Computed values

vdW-DF3-opt2 gives CoS2 in Pa-3 an isotropic modulus of rigidity of 81.2 GPa, an effective isotropic Young modulus Y of 199 GPa, a ν_iso of 0.227, a second-order elastic constant C11 of 238 GPa, a second-order elastic constant C12 of 63.2 GPa and a second-order elastic constant C13 of 63.2 GPa.